DFT results

Crystal & Symmetry & System & Theory & High-frequency dielectric constant ε$_{∞}$ used in the AMSET calculation \\
\hline
zinc-blende BePo & F-43m & temperature: 600, bands: hse06, carriers: electrons, doping: 19 & perturbation theory (r²SCAN) & 8.4 \\
ordered CdSn$_{0.5}$Ge$_{0.5}$P$_{2}$ & I-4, #82 & - & perturbation theory (r²SCAN) & 10.8 \\
ordered CdSb$_{0.5}$As$_{0.5}$ & P2$_{1}$2$_{1}$2$_{1}$, #19 & temperature: 600, bands: hse06, carriers: electrons, doping: 19 & perturbation theory (r²SCAN) & 20.4 \\
ScTeSe & P-1 & temperature: 600, bands: hse06, carriers: electrons, doping: 19 & perturbation theory (r²SCAN) & 25.0 \\
Bi$_{3}$SbS$_{6}$ & R-3m, #166 & temperature: 900, bands: hse06, carriers: holes, doping: 19 & perturbation theory (r²SCAN) & 12.5 \\
LiAlGe$_{6}$ & P-1, #2 & temperature: 900, bands: hse06, carriers: holes, doping: 19 & perturbation theory (r²SCAN) & 18.1 \\
ordered Cs$_{0.5}$Na$_{0.5}$SnSb & R-3m, #166 & - & perturbation theory (r²SCAN) & 10.8 \\
Pb$_{7}$Bi$_{4}$Te$_{11}$Se$_{2}$ & P-1, #2 & temperature: 600, bands: hse06, carriers: electrons, doping: 19 & perturbation theory (r²SCAN) & 22.5 \\
TaCu$_{3}$Po$_{4}$ & P-43m, #215 & temperature: 600, bands: hse06, carriers: electrons, doping: 19 & perturbation theory (r²SCAN) & 9.9 \\
Cd$_{2}$AuGaTe$_{4}$ & I-42m, #121 & temperature: 300, bands: hse06, carriers: electrons, doping: 19 & perturbation theory (r²SCAN) & 10.6 \\
In$_{2}$GaAlSiTe$_{4}$ & P1, #1 & temperature: 600, bands: hse06, carriers: electrons, doping: 19 & perturbation theory (r²SCAN) & 9.4 \\
ZrIBr & R3m & temperature: 900, bands: hse06, carriers: holes, doping: 19 & perturbation theory (r²SCAN) & 10.1 \\
Ag$_{2}$ZnSiTe$_{4}$ & I-42m, #121 & temperature: 600, bands: hse06, carriers: electrons, doping: 19 & perturbation theory (r²SCAN) & 9.8 \\
LiNbTcBi & F-43m & temperature: 300, bands: hse06, carriers: holes, doping: 19 & perturbation theory (r²SCAN) & 29.0 \\
AlSb & F-43m & temperature: 600, bands: hse06, carriers: electrons, doping: 19 & perturbation theory (r²SCAN) & 10.2 \\
Sb2TeSe2 & Pnma & temperature: 600, bands: hse06, carriers: electrons, doping: 19 & perturbation theory (r²SCAN) & 16.0 \\
RbGaSb4 & Pnma & temperature: 300, bands: hse06, carriers: holes, doping: 19 & perturbation theory (r²SCAN) & 11.1 \\
Ba$_{2}$PI & R-3m, #166 & temperature: 300, bands: hse06, carriers: holes, doping: 19 & perturbation theory (r²SCAN) & 5.3 \\
In$_{2}$SiTe & I-42d, #122 & temperature: 600, bands: hse06, carriers: holes, doping: 19 & perturbation theory (r²SCAN) & 12.0 \\
ordered Sn$_{0.25}$Ge$_{0.5}$Si$_{0.25}$ & I-42d, #122 & - & perturbation theory (r²SCAN) & 16.2 \\
Mg$_{3}$SbAs & P3m1, #156 & temperature: 600, bands: hse06, carriers: electrons, doping: 19 & perturbation theory (r²SCAN) & 10.2 \\
YAgMgTe$_{3}$ & R3m, #160 & temperature: 600, bands: hse06, carriers: electrons, doping: 19 & perturbation theory (r²SCAN) & 7.2 \\
CaPbSe$_{3}$Sn & P3m1 & temperature: 600, bands: hse06, carriers: electrons, doping: 19 & perturbation theory (r²SCAN) & 11.0 \\
ordered K$_{0.5}$Na$_{0.5}$In$_{0.25}$Al$_{0.75}$BiSb$_{3}$ & Pm, #6 & temperature: 600, bands: hse06, carriers: electrons, doping: 19 & perturbation theory (r²SCAN) & 13.4 \\
ordered Cu$_{2}$Cd$_{0.5}$Zn$_{0.5}$O$_{4}$ & I-4, #82 & temperature: 900, bands: hse06, carriers: electrons, doping: 19 & perturbation theory (r²SCAN) & 10.2 \\
Se$_{8}$S & P2/c, #13 & temperature: 600, bands: hse06, carriers: holes, doping: 19 & perturbation theory (r²SCAN) & 8.5 \\
ordered Mg$_{0.75}$Cd$_{0.25}$Sb & P2$_{1}$, #4 & temperature: 300, bands: hse06, carriers: electrons, doping: 19 & perturbation theory (r²SCAN) & 13.8 \\
LaCo4Sn3Sb9 & R3 & temperature: 300, bands: hse06, carriers: electrons, doping: 19 & perturbation theory (r²SCAN) & 33.4 \\
ordered Hg$_{0.125}$Cd$_{0.875}$Te & F-43m, #216 & - & perturbation theory (r²SCAN) & 8.1 \\
rhombohedral GeSe & - & temperature: 300, bands: hse06, carriers: holes, doping: 19 & perturbation theory (r²SCAN) & 24.9 \\
SnGe4Te5 & R3m & temperature: 600, bands: hse06, carriers: holes, doping: 19 & perturbation theory (r²SCAN) & 38.9 \\
Sb$_{2}$Te$_{3}$ & C2/m, #12 & temperature: 600, bands: hse06, carriers: electrons, doping: 19 & perturbation theory (r²SCAN) & 27.8 \\